Calculated properties

| compound | case | functional | remark | result |
|---|---|---|---|---|
| the gas-phase protolysis Ir(EtCp)(chd) + N2H4 → Ir(NH2NH)(chd) + EtCpH | EtCpH: 1-ethylcyclopentadiene, chd: 1,3-cyclohexadiene | transition-state theory with Eckart tunneling on r2SCAN-D4//ωB97X-D3(BJ) | the same calculation in ωB97M-V missed its lab check on rates | log₁₀ of the second-order rate constant (cm³ molecule⁻¹ s⁻¹) in the infinite-pressure limit at 100 °C -30.2; log₁₀ of the second-order rate constant (cm³ molecule⁻¹ s⁻¹) in the infinite-pressure limit at 200 °C -26.9; log₁₀ of the second-order rate constant (cm³ molecule⁻¹ s⁻¹) in the infinite-pressure limit at 300 °C -24.7; log₁₀ of the second-order rate constant (cm³ molecule⁻¹ s⁻¹) in the infinite-pressure limit at 400 °C -23.1 |
| gas-phase reaction CH3C(O)OH + Si(OH)(OSiH3)3 → H2O + Si(OSiH3)3(OC(O)(CH3)) | second reactant: a molecular model of a lone silanol; surface modeled: silica | transition-state theory with Eckart tunneling on ωB97M-V//ωB97X-D3(BJ) | not checked against measurements | log₁₀ of the second-order rate constant (cm³ molecule⁻¹ s⁻¹) in the infinite-pressure limit at 100 °C -21.9; log₁₀ of the second-order rate constant (cm³ molecule⁻¹ s⁻¹) in the infinite-pressure limit at 200 °C -20.9; log₁₀ of the second-order rate constant (cm³ molecule⁻¹ s⁻¹) in the infinite-pressure limit at 300 °C -20.3; log₁₀ of the second-order rate constant (cm³ molecule⁻¹ s⁻¹) in the infinite-pressure limit at 400 °C -19.8 |
| the gas-phase reaction Al(CH3CH(CH3)O)(CH3)2 + SiF(OH)(OSiH3)2 → Al(OSiF(OSiH3)2)(CH3CH(CH3)O)(CH3) + CH4 | second reactant: a molecular model of a silanol beside a fluoride; surface modeled: silica | transition-state theory with Eckart tunneling on r2SCAN-D4//ωB97X-D3(BJ) | not checked against measurements; overstated, as the saddle lies below the reactants | log₁₀ of the second-order rate constant (cm³ molecule⁻¹ s⁻¹) in the infinite-pressure limit at 100 °C -12.6; log₁₀ of the second-order rate constant (cm³ molecule⁻¹ s⁻¹) in the infinite-pressure limit at 200 °C -13.8; log₁₀ of the second-order rate constant (cm³ molecule⁻¹ s⁻¹) in the infinite-pressure limit at 300 °C -14.6; log₁₀ of the second-order rate constant (cm³ molecule⁻¹ s⁻¹) in the infinite-pressure limit at 400 °C -15.1 |
| the gas-phase protolysis NiCp2 + CH3OH → Ni(CH3O)Cp + CpH | - | transition-state theory with Eckart tunneling on PW6B95-D3(BJ)//ωB97X-D3(BJ) | the same calculation in ωB97M-V missed its lab check on rates | log₁₀ of the second-order rate constant (cm³ molecule⁻¹ s⁻¹) in the infinite-pressure limit at 100 °C -28.1; log₁₀ of the second-order rate constant (cm³ molecule⁻¹ s⁻¹) in the infinite-pressure limit at 200 °C -25.0; log₁₀ of the second-order rate constant (cm³ molecule⁻¹ s⁻¹) in the infinite-pressure limit at 300 °C -23.0; log₁₀ of the second-order rate constant (cm³ molecule⁻¹ s⁻¹) in the infinite-pressure limit at 400 °C -21.5 |
| gas-phase reaction Mo(N(CH3)2)4 + SiH3NHSiH3 → Mo(N(SiH3)2)(N(CH3)2)3 + HN(CH3)2 | second reactant: a molecular model of an imide bridge; surface modeled: silicon nitride | transition-state theory with Eckart tunneling on ωB97M-V//ωB97X-D3(BJ) | not checked against measurements | log₁₀ of the second-order rate constant (cm³ molecule⁻¹ s⁻¹) in the infinite-pressure limit at 100 °C -22.3; log₁₀ of the second-order rate constant (cm³ molecule⁻¹ s⁻¹) in the infinite-pressure limit at 200 °C -21.0; log₁₀ of the second-order rate constant (cm³ molecule⁻¹ s⁻¹) in the infinite-pressure limit at 300 °C -20.1; log₁₀ of the second-order rate constant (cm³ molecule⁻¹ s⁻¹) in the infinite-pressure limit at 400 °C -19.4 |
| the gas-phase ligand exchange Pt(CH3)3Cp + AlH3 → PtH(CH3)3 + AlH2Cp | - | transition-state theory with Eckart tunneling on r2SCAN-D4//ωB97X-D3(BJ) | not checked against measurements; one step's saddle wasn't found in DFT; the pair may be trapped as a complex | log₁₀ of the second-order rate constant (cm³ molecule⁻¹ s⁻¹) in the infinite-pressure limit at 100 °C -17.5; log₁₀ of the second-order rate constant (cm³ molecule⁻¹ s⁻¹) in the infinite-pressure limit at 200 °C -15.4; log₁₀ of the second-order rate constant (cm³ molecule⁻¹ s⁻¹) in the infinite-pressure limit at 300 °C -14.4; log₁₀ of the second-order rate constant (cm³ molecule⁻¹ s⁻¹) in the infinite-pressure limit at 400 °C -14.2 |
| the gas-phase protolysis InF3 + HCOOH → In(HCOO)F2 + HF | - | transition-state theory with Eckart tunneling on CCSD(T)//ωB97X-D3(BJ) | the same calculation in ωB97M-V missed its lab check on rates; in ωB97M-V at 300 °C it's limited by collisions, so only an upper bound; overstated, as the saddle lies below the reactants; its basis overbinds saddles with such heavy atoms, so the barrier is probably too low | log₁₀ of the second-order rate constant (cm³ molecule⁻¹ s⁻¹) in the infinite-pressure limit at 100 °C -9.4; log₁₀ of the second-order rate constant (cm³ molecule⁻¹ s⁻¹) in the infinite-pressure limit at 200 °C -9.4; log₁₀ of the second-order rate constant (cm³ molecule⁻¹ s⁻¹) in the infinite-pressure limit at 300 °C -9.3; log₁₀ of the second-order rate constant (cm³ molecule⁻¹ s⁻¹) in the infinite-pressure limit at 400 °C -9.3 |
| gas-phase reaction HfCpCl3 + Si(OCH3)(OSiH3)3 → Hf(CH3O)Cl3 + Si(OSiH3)3(cyclo[CHCHCHCHCH]) | second reactant: a molecular model of a methoxy group; surface modeled: silica | transition-state theory with Eckart tunneling on PBE0-D3(BJ)//ωB97X-D3(BJ) | not checked against measurements; another of the model's groups binds in the highest saddle, which may lie too low | log₁₀ of the second-order rate constant (cm³ molecule⁻¹ s⁻¹) in the infinite-pressure limit at 100 °C -41.0; log₁₀ of the second-order rate constant (cm³ molecule⁻¹ s⁻¹) in the infinite-pressure limit at 200 °C -36.3; log₁₀ of the second-order rate constant (cm³ molecule⁻¹ s⁻¹) in the infinite-pressure limit at 300 °C -33.1; log₁₀ of the second-order rate constant (cm³ molecule⁻¹ s⁻¹) in the infinite-pressure limit at 400 °C -30.8 |
| gas-phase reaction Ru(C2H5)Cp(CO)2 + cyclo[NHSiH2NHSiH2] → Ru(NHSiH2NHSiH2CH2CH3)Cp(CO)2 | second reactant: a molecular model of a silazane ring of two Si; surface modeled: silicon nitride | transition-state theory with Eckart tunneling on r2SCAN-D4//ωB97X-D3(BJ) | not checked against measurements; a structure keeps a stray imaginary mode | log₁₀ of the second-order rate constant (cm³ molecule⁻¹ s⁻¹) in the infinite-pressure limit at 100 °C -42.8; log₁₀ of the second-order rate constant (cm³ molecule⁻¹ s⁻¹) in the infinite-pressure limit at 200 °C -37.2; log₁₀ of the second-order rate constant (cm³ molecule⁻¹ s⁻¹) in the infinite-pressure limit at 300 °C -33.4; log₁₀ of the second-order rate constant (cm³ molecule⁻¹ s⁻¹) in the infinite-pressure limit at 400 °C -30.8 |
| reaction of CuCl with SiHCl₃ to form Cu(SiCl₃) and HCl in the gas phase | - | transition-state theory with Eckart tunneling on CCSD(T)//ωB97X-D3(BJ) | not checked against measurements; its basis overbinds saddles with such heavy atoms, so the barrier is probably too low | log₁₀ of the second-order rate constant (cm³ molecule⁻¹ s⁻¹) in the infinite-pressure limit at 100 °C -24.8; log₁₀ of the second-order rate constant (cm³ molecule⁻¹ s⁻¹) in the infinite-pressure limit at 200 °C -22.3; log₁₀ of the second-order rate constant (cm³ molecule⁻¹ s⁻¹) in the infinite-pressure limit at 300 °C -20.6; log₁₀ of the second-order rate constant (cm³ molecule⁻¹ s⁻¹) in the infinite-pressure limit at 400 °C -19.4 |
| bimolecular gas-phase addition step H₂ + WOF₄ → WH(OH)F₄ | - | transition-state theory with Eckart tunneling on r2SCAN-D4//ωB97X-D3(BJ) | not checked against measurements; may be far slower at low pressure | log₁₀ of the second-order rate constant (cm³ molecule⁻¹ s⁻¹) in the infinite-pressure limit at 100 °C -36.6; log₁₀ of the second-order rate constant (cm³ molecule⁻¹ s⁻¹) in the infinite-pressure limit at 200 °C -31.5; log₁₀ of the second-order rate constant (cm³ molecule⁻¹ s⁻¹) in the infinite-pressure limit at 300 °C -28.1; log₁₀ of the second-order rate constant (cm³ molecule⁻¹ s⁻¹) in the infinite-pressure limit at 400 °C -25.6 |
| the gas-phase protolysis Ni(CH2CHCH2)2 + HCl → Ni(CH2CHCH2)Cl + CH3CHCH2 | - | transition-state theory with Eckart tunneling on ωB97M-V//ωB97X-D3(BJ) | this method missed its lab check on rates | log₁₀ of the second-order rate constant (cm³ molecule⁻¹ s⁻¹) in the infinite-pressure limit at 100 °C -18.8; log₁₀ of the second-order rate constant (cm³ molecule⁻¹ s⁻¹) in the infinite-pressure limit at 200 °C -17.6; log₁₀ of the second-order rate constant (cm³ molecule⁻¹ s⁻¹) in the infinite-pressure limit at 300 °C -16.7; log₁₀ of the second-order rate constant (cm³ molecule⁻¹ s⁻¹) in the infinite-pressure limit at 400 °C -16.1 |
| gas-phase abstraction Ir(acac)(cod) + H → Ir(cyclo[CH2CH2CHCHCH2CHCHCH])(acac) + H2 | acac: acetylacetonate, cod: 1,5-cyclooctadiene | transition-state theory with Eckart tunneling on PW6B95-D3(BJ)//ωB97X-D3(BJ) | not checked against measurements | log₁₀ of the second-order rate constant (cm³ molecule⁻¹ s⁻¹) in the infinite-pressure limit at 100 °C -11.6; log₁₀ of the second-order rate constant (cm³ molecule⁻¹ s⁻¹) in the infinite-pressure limit at 200 °C -11.4; log₁₀ of the second-order rate constant (cm³ molecule⁻¹ s⁻¹) in the infinite-pressure limit at 300 °C -11.2; log₁₀ of the second-order rate constant (cm³ molecule⁻¹ s⁻¹) in the infinite-pressure limit at 400 °C -11.1 |
| gas-phase reaction Hf(CH3O)3Cp + Si(OH)2(OSiH3)2 → Hf(OSi(OH)(OSiH3)2)(CH3O)2Cp + CH3OH | second reactant: a molecular model of a geminal silanol; surface modeled: silica | transition-state theory with Eckart tunneling on PBE0-D3(BJ)//ωB97X-D3(BJ) | not checked against measurements; overstated, as the saddle lies below the reactants | log₁₀ of the second-order rate constant (cm³ molecule⁻¹ s⁻¹) in the infinite-pressure limit at 100 °C -13.1; log₁₀ of the second-order rate constant (cm³ molecule⁻¹ s⁻¹) in the infinite-pressure limit at 200 °C -14.3; log₁₀ of the second-order rate constant (cm³ molecule⁻¹ s⁻¹) in the infinite-pressure limit at 300 °C -15.0; log₁₀ of the second-order rate constant (cm³ molecule⁻¹ s⁻¹) in the infinite-pressure limit at 400 °C -15.4 |
| gas-phase reaction Hf(CH3O)(MeCp)2(CH3) + SiH3OH → Hf(OSiH3)(CH3O)(MeCp)(CH3) + MeCpH | second reactant: a molecular model of a lone silanol, in its smallest model; surface modeled: silica; MeCpH: 1-methylcyclopentadiene | transition-state theory with Eckart tunneling on ωB97M-V//ωB97X-D3(BJ) | not checked against measurements | log₁₀ of the second-order rate constant (cm³ molecule⁻¹ s⁻¹) in the infinite-pressure limit at 100 °C -22.8; log₁₀ of the second-order rate constant (cm³ molecule⁻¹ s⁻¹) in the infinite-pressure limit at 200 °C -21.3; log₁₀ of the second-order rate constant (cm³ molecule⁻¹ s⁻¹) in the infinite-pressure limit at 300 °C -20.3; log₁₀ of the second-order rate constant (cm³ molecule⁻¹ s⁻¹) in the infinite-pressure limit at 400 °C -19.6 |
| gas-phase ligand-exchange reaction TiBr₄ + SiH₂Cl₂ → TiBr₃Cl + SiH₂BrCl | - | transition-state theory with Eckart tunneling on ωB97M-V//ωB97X-D3(BJ) | not checked against measurements | log₁₀ of the second-order rate constant (cm³ molecule⁻¹ s⁻¹) in the infinite-pressure limit at 100 °C -29.6; log₁₀ of the second-order rate constant (cm³ molecule⁻¹ s⁻¹) in the infinite-pressure limit at 200 °C -26.4; log₁₀ of the second-order rate constant (cm³ molecule⁻¹ s⁻¹) in the infinite-pressure limit at 300 °C -24.3; log₁₀ of the second-order rate constant (cm³ molecule⁻¹ s⁻¹) in the infinite-pressure limit at 400 °C -22.8 |
| gas-phase ligand-exchange reaction MoOCl₄ + Al(CH₃)₃ → MoO(CH₃)Cl₃ + Al(CH₃)₂Cl | - | transition-state theory with Eckart tunneling on ωB97M-V//ωB97X-D3(BJ) | not checked against measurements; overstated, as the saddle lies below the reactants | log₁₀ of the second-order rate constant (cm³ molecule⁻¹ s⁻¹) in the infinite-pressure limit at 100 °C -10.8; log₁₀ of the second-order rate constant (cm³ molecule⁻¹ s⁻¹) in the infinite-pressure limit at 200 °C -11.7; log₁₀ of the second-order rate constant (cm³ molecule⁻¹ s⁻¹) in the infinite-pressure limit at 300 °C -12.3; log₁₀ of the second-order rate constant (cm³ molecule⁻¹ s⁻¹) in the infinite-pressure limit at 400 °C -12.7 |
| gas-phase abstraction Co(tmeda)Cl2 + H → Co(CH3N(CH2)CH2CH2N(CH3)CH3)Cl2 + H2 | tmeda: tetramethylethylenediamine | transition-state theory with Eckart tunneling on PBE0-D3(BJ)//ωB97X-D3(BJ) | not checked against measurements; spin-contaminated | log₁₀ of the second-order rate constant (cm³ molecule⁻¹ s⁻¹) in the infinite-pressure limit at 100 °C -17.8; log₁₀ of the second-order rate constant (cm³ molecule⁻¹ s⁻¹) in the infinite-pressure limit at 200 °C -16.7; log₁₀ of the second-order rate constant (cm³ molecule⁻¹ s⁻¹) in the infinite-pressure limit at 300 °C -15.9; log₁₀ of the second-order rate constant (cm³ molecule⁻¹ s⁻¹) in the infinite-pressure limit at 400 °C -15.3 |
| gas-phase reaction Si(CH3)3(OCH3) + Si(OH)(CH3)(OSiH3)2 → Si(CH3)(OSiH3)2(OSi(CH3)3) + CH3OH | second reactant: a molecular model of a silanol beside a methyl; surface modeled: a low-k organosilicate | transition-state theory with Eckart tunneling on r2SCAN-D4//ωB97X-D3(BJ) | not checked against measurements | log₁₀ of the second-order rate constant (cm³ molecule⁻¹ s⁻¹) in the infinite-pressure limit at 100 °C -30.4; log₁₀ of the second-order rate constant (cm³ molecule⁻¹ s⁻¹) in the infinite-pressure limit at 200 °C -27.7; log₁₀ of the second-order rate constant (cm³ molecule⁻¹ s⁻¹) in the infinite-pressure limit at 300 °C -25.9; log₁₀ of the second-order rate constant (cm³ molecule⁻¹ s⁻¹) in the infinite-pressure limit at 400 °C -24.6 |
| gas-phase reaction Al(CH3CH(CH3)O)(CH3)2 + Si(OCH3)(OSiH3)3 → Al(OSi(OSiH3)3)(CH3CH(CH3)O)(CH3) + C2H6 | second reactant: a molecular model of a methoxy group; surface modeled: silica | transition-state theory with Eckart tunneling on PBE0-D3(BJ)//ωB97X-D3(BJ) | not checked against measurements | log₁₀ of the second-order rate constant (cm³ molecule⁻¹ s⁻¹) in the infinite-pressure limit at 100 °C -40.7; log₁₀ of the second-order rate constant (cm³ molecule⁻¹ s⁻¹) in the infinite-pressure limit at 200 °C -36.1; log₁₀ of the second-order rate constant (cm³ molecule⁻¹ s⁻¹) in the infinite-pressure limit at 300 °C -32.9; log₁₀ of the second-order rate constant (cm³ molecule⁻¹ s⁻¹) in the infinite-pressure limit at 400 °C -30.7 |
| the gas-phase protolysis SiHCl3 + HCOOH → SiCl3OCHO + H2 | - | transition-state theory with Eckart tunneling on CCSD(T)//ωB97X-D3(BJ) | the same calculation in ωB97M-V missed its lab check on rates | log₁₀ of the second-order rate constant (cm³ molecule⁻¹ s⁻¹) in the infinite-pressure limit at 100 °C -29.3; log₁₀ of the second-order rate constant (cm³ molecule⁻¹ s⁻¹) in the infinite-pressure limit at 200 °C -26.1; log₁₀ of the second-order rate constant (cm³ molecule⁻¹ s⁻¹) in the infinite-pressure limit at 300 °C -24.1; log₁₀ of the second-order rate constant (cm³ molecule⁻¹ s⁻¹) in the infinite-pressure limit at 400 °C -22.6 |
| gas-phase reaction Hf(CH3O)(MeCp)2(CH3) + HOSiH2OSiH2OH → Hf(OSiH2OSiH2OH)(CH3O)(MeCp)2 + CH4 | second reactant: a molecular model of a pair of neighbouring silanols; surface modeled: silica | transition-state theory with Eckart tunneling on PW6B95-D3(BJ)//ωB97X-D3(BJ) | not checked against measurements; a proton relay through the neighboring OH wasn't searched, and can be far lower | log₁₀ of the second-order rate constant (cm³ molecule⁻¹ s⁻¹) in the infinite-pressure limit at 100 °C -19.1; log₁₀ of the second-order rate constant (cm³ molecule⁻¹ s⁻¹) in the infinite-pressure limit at 200 °C -18.9; log₁₀ of the second-order rate constant (cm³ molecule⁻¹ s⁻¹) in the infinite-pressure limit at 300 °C -18.8; log₁₀ of the second-order rate constant (cm³ molecule⁻¹ s⁻¹) in the infinite-pressure limit at 400 °C -18.7 |
| oxidative addition reaction NiCl₂ + H₂O → NiH(OH)Cl₂ in the gas phase | - | transition-state theory with Eckart tunneling on r2SCAN-D4//ωB97X-D3(BJ) | the same calculation in ωB97M-V missed its lab check on rates; needs a change of spin, so may be far slower; may be far slower at low pressure; a path in another spin may be far faster | base-10 logarithm of the bimolecular rate constant in cm³ molecule⁻¹ s⁻¹ for the triplet path at 100 °C in the high-pressure limit -47.6; base-10 logarithm of the bimolecular rate constant in cm³ molecule⁻¹ s⁻¹ for the triplet path at 200 °C in the high-pressure limit -39.9; base-10 logarithm of the bimolecular rate constant in cm³ molecule⁻¹ s⁻¹ for the triplet path at 300 °C in the high-pressure limit -34.8; base-10 logarithm of the bimolecular rate constant in cm³ molecule⁻¹ s⁻¹ for the triplet path at 400 °C in the high-pressure limit -31.2 |
| gas-phase reaction HN(CH3)2 + Si(OH)(OSiH3)3 → H2O + Si(OSiH3)3(N(CH3)2) | second reactant: a molecular model of a lone silanol; surface modeled: silica | transition-state theory with Eckart tunneling on PBE0-D3(BJ)//ωB97X-D3(BJ) | not checked against measurements | log₁₀ of the second-order rate constant (cm³ molecule⁻¹ s⁻¹) in the infinite-pressure limit at 100 °C -30.4; log₁₀ of the second-order rate constant (cm³ molecule⁻¹ s⁻¹) in the infinite-pressure limit at 200 °C -27.6; log₁₀ of the second-order rate constant (cm³ molecule⁻¹ s⁻¹) in the infinite-pressure limit at 300 °C -25.7; log₁₀ of the second-order rate constant (cm³ molecule⁻¹ s⁻¹) in the infinite-pressure limit at 400 °C -24.3 |